Calculated properties

Ga-Zn-O in the amorphous phase (Ga:Zn at. ratio 5:1), Ga atom (bonded to 6 O; 3.53 Å from the defect) at an O vacancy (charge 0; the missing O was bonded to 3 Ga and 1 Zn; nearest metals Ga at 1.6 Å, Ga at 1.8 Å, Ga at 2.1 Å, Zn at 2.7 Å and Ga at 3.5 Å) | r2SCAN (remark: such values missed their lab check; a learned potential made the glass) | quadrupole coupling C_Q of ⁷¹Ga: 13.6 MHz | field-gradient asymmetry η: 0.47
amorphous In-Ga oxide (In:Ga = 1:5), Ga atom (bonded to 5 O; 2.35 Å from the defect) at interstitial H (charge -1; as H on metal; nearest metals Ga at 1.6 Å, Ga at 2.3 Å, Ga at 2.4 Å, Ga at 2.8 Å and Ga at 3.0 Å) | LAK on r2SCAN geometries (remark: such values missed their lab check; a learned potential made the glass; usually not the lowest form at this charge) | quadrupole coupling C_Q of ⁷¹Ga: 15.6 MHz